Simulation summary

Mg2Pt in I4/mcm by PBEsol (remark: doubtful) -> density of states within about 0.2 eV of the Fermi energy 0.238 states/eV per atom
LaRu2GeP in I4mm, +2% biaxial strain in the (001) plane, other dimensions held by mBEEF -> density of states within about 0.2 eV of the Fermi energy 0.399 states/eV per atom, E(ε) − E(0) 12.94 meV per atom, mean biaxial stress (tension positive) 6.447 GPa
TiPdTe4 in P-3m1, on the lattice of PtPdTe4 by LDA (remark: doubtful: the average over energy may be far from the value at the Fermi level itself, and can even change the other way) -> density of states within about 0.2 eV of the Fermi energy 0.761 states/eV per atom
titanium tantalum carbide (TiTa2C3) in No. 71, lattice fixed to that of HfTa2C3 by PBEsol -> density of states within about 0.2 eV of the Fermi energy 0.324 states/eV per atom
Ca2Li3 intermetallic in No. 164 by HISS -> density of states within about 0.2 eV of the Fermi energy 0.424 states/eV per atom
Sr2Rh intermetallic in No. 225 by PBEsol -> density of states within about 0.2 eV of the Fermi energy 0.949 states/eV per atom, average Fermi velocity 3.327 10⁵ m/s
W2Ru5Ag intermetallic in No. 38 by HSE06 -> density of states within about 0.2 eV of the Fermi energy 0.459 states/eV per atom
Lu2CuAl3 intermetallic in No. 8 by rev-vdW-DF2 -> density of states within about 0.2 eV of the Fermi energy 0.636 states/eV per atom
Ta2AuGa intermetallic in No. 35 by PBEsol -> density of states within about 0.2 eV of the Fermi energy 0.502 states/eV per atom, average Fermi velocity 4.332 10⁵ m/s, directionally averaged bare plasma frequency 4.457 eV, product of resistivity and electron mean free path, averaged over directions 14.68 10⁻¹⁶ Ω m²
Cd3Sb2 in P-3m1, on the lattice of In3Sb2 by OFR2 -> density of states within about 0.2 eV of the Fermi energy 0.431 states/eV per atom
BaLaCd2Zn2 intermetallic in No. 164 by optB88-vdW -> density of states within about 0.2 eV of the Fermi energy 0.924 states/eV per atom
Hf3ZrCN3 in No. 107, lattice fixed to that of Hf3TiCN3 by LDA -> density of states within about 0.2 eV of the Fermi energy 0.258 states/eV per atom